First-principles data

| Compound | Case | Theory | Remark | Result |
|---|---|---|---|---|
| Hf(N(CH3)2)Cp(NH) adsorbed on Hf/N-terminated HfN(100) | - | rev-vdW-DF2 | - | shortest Hf–N bond length between adsorbate and surface 2.21 Å; minimum Hf(ads)-Hf(surf) bond distance 3.11 Å; shortest N–Hf bond length between adsorbate and surface 2.09 Å; longest Hf-N bond length in the adsorbate 2.25 Å; longest C-N bond length in the adsorbate 1.48 Å; longest Hf-C bond length in the adsorbate 2.54 Å |
| Al(MeCp)Cl2 adsorbed on Al-terminated D023-ZrAl3(110) | - | detailed balance with unit sticking on RPBE//rev-vdW-DF2 | the same calculation in rev-vdW-DF2 missed its lab check on binding energies | log10(k_d/s⁻¹) for desorption at 200 °C 7.7; log10(k_d/s⁻¹) for desorption at 300 °C 9.4; log10(k_d/s⁻¹) for desorption at 400 °C 10.6 |
| B in a subsurface interstitial site of stepped Rh(211) | 1.4 B/nm², most stable site at a depth of 2.15–4.3 Å | RPBE on rescaled rev-vdW-DF2 geometries | the same calculation in rev-vdW-DF2 missed its lab check on pure metals | E_abs = E(host + B) − E(host) − [E(BH3, gas) − 3/2 E(H2, gas)] -1.10 eV; energy relative to the B adatom 0.79 eV |
| layered hexagonal (held flat) Al0.75Sc0.25N with Ca on 4.17% of the cation sites and Hf on 4.17% of the cation sites | stress-free, one quasi-random Al32Sc12Hf2Ca2N48 cell | HSE06 on r²SCAN+rVV10 geometries | not checked against measurements | valence-band-edge shift from the wurtzite phase, referenced to the anions 0.98 eV; conduction band minimum relative to that of the wurtzite phase, anion-aligned -0.38 eV |
| 4H-silicon carbide | complex formed by a vanadium dopant on a Si site and a Cl dopant on a C site, 4H polytype, charge 0, spin 1, on the quasi-cubic site of C and the quasi-cubic site of Si, about Cs symmetry, nucleus: Si with 4 C at 1.85 to 1.93 Å, 2.7 Å from the atom with the most spin | DD-PBE0 on HSE06 geometries | - | ∫(ρ↑ − ρ↓) dV over the atom's Voronoi cell 0.019 electrons |
| Ag substituting for Ir at the Σ5 (310)[001] symmetric tilt grain boundary in CsCl-type IrAl | substituting on the most compressed Ir site, one solute atom per 0.85 nm² | r²SCAN | not checked against measurements | impurity segregation energy with respect to a substitutional lattice site in bulk IrAl (negative if bound) 0.00 eV |
| fluorine in-diffusion at Mo(100) | θ_F = 1.3 atoms/nm², lowest surface minimum → lowest subsurface minimum ≤ 2.15 Å deep | r²SCAN+rVV10 + harmonic transition-state theory on rescaled rev-vdW-DF2 geometries and vibrations | not checked against measurements | lg(k/s⁻¹) at 200 °C -49.3; lg(k/s⁻¹) at 300 °C -38.6; lg(k/s⁻¹) at 400 °C -31.1 |
| gaseous MoHF3 | name: trifluorohydridomolybdenum | G0W0@ωB97X-D3(BJ)//ωB97X-D3(BJ) | not checked against measurements | ionization energy of occupied level 7, counted from the highest, degenerate levels grouped 16.9 eV; ionization energy of occupied level 8, counted from the highest, degenerate levels grouped 36.4 eV; ionization energy of occupied level 9, counted from the highest, degenerate levels grouped 37.2 eV |